Simulation summary

crystal & space group & functional & static permittivity that screens a point charge \\
\hline
Zn$_2$Al$_3$Sb$_3$Te$_2$ & C2, #5 & r2SCAN meta-GGA & 11.6 \\